{"formula": "InGaZnO4 in a low-density amorphous state at 5.53 g/cm³", "case": "O atom (bonded to 1 Ga and 2 Zn; 3.14 Å from the defect) at interstitial H (charge -1; as a hydroxyl; nearest metals Zn at 2.4 Å, Zn at 2.5 Å, Zn at 2.6 Å, In at 3.3 Å and Ga at 3.4 Å)", "xc": "r²SCAN", "remark": "not checked against measurements; a learned potential made the glass; it may ionize in a larger cell; metals trap two of the electrons, and in HSE06 such forms are almost never as stable as charge +1; includes a lasting rearrangement of the glass; without the cell's charged background, about 0.2 eV higher per unit of positive charge; with the core hole its sign may differ", "initial-state O 1s binding-energy shift (relative to its element's mean in the defect-free film) [eV]": -0.28, "initial-state O 1s binding-energy shift (relative to the same atom without the defect) [eV]": 0.02}